Formula & Symmetry & Theory & Result & measured \\
\hline
Nb3Si2 & P4/mbm, tetragonal & DFT-r2SCAN & N(E_F) 0.66 per eV per atom & - \\
PaLiNa2S4 & P2/m, monoclinic & DFT-r2SCAN & shortest Pa–S distance 2.55 angstrom; shortest Li–S distance 2.62 angstrom; shortest Na–S distance 2.82 angstrom & - \\
lanthanum disilicide & C2/m, monoclinic & DFT-r2SCAN & bare plasma frequency ω_pl 2.39 eV; √⟨v_F²⟩ 4.79 ×10⁵ m/s; ρ·λ 43.2 ×10⁻¹⁶ Ω m²; minimum unscreened plasma frequency 2.06 eV; highest plasma frequency ω_p in any direction 2.60 eV; ρ × λ (best axis) 37.4 ×10⁻¹⁶ Ω m² & - \\
silver potassium carbonate & Pcca, orthorhombic & DFT-r2SCAN & modulus of rigidity (G) 17.4 GPa; elastic modulus (E) 45.6 GPa; Poisson's coefficient ν 0.31; D_calc 3.99 g/cm3; bulk modulus under hydrostatic loading 36.3 GPa; A^U 1.8 & KAgCO3 (phase not stated): density = 3.769 g/cm³ \\
Hf3Ag3S8 & R-3m, rhombohedral & DFT-r2SCAN & electric field gradient (EFG) V_zz at hafnium nuclei 12.7 ×10²¹ V/m²; (V_xx − V_yy)/V_zz at the Hf site 0.20; modulus of the hafnium nuclear quadrupole coupling e²Qq/h 1031 MHz; highest NQR transition frequency for Hf 220 MHz & - \\
TcPaPO & P4/nmm, tetragonal & DFT-r2SCAN & L* 76; colour parameter a* -2; CIELAB b* (+ yellow, − blue) 8; CIELAB chroma 8 & - \\
Au2K2Cs2O & C2/m, monoclinic & DFT-r2SCAN & electron band mass 0.47 m0 & - \\
Rh3Ba2O9 & I23, cubic & DFT-r2SCAN & electric field gradient (EFG) V_zz at barium nuclei 23.9 ×10²¹ V/m²; (V_xx − V_yy)/V_zz at the Ba site 0.00; modulus of the barium nuclear quadrupole coupling e²Qq/h 137 MHz; highest NQR transition frequency for Ba 68.3 MHz; electric field gradient (EFG) V_zz at rhodium nuclei 6.11 ×10²¹ V/m²; (V_xx − V_yy)/V_zz at the Rh site 0.72 & - \\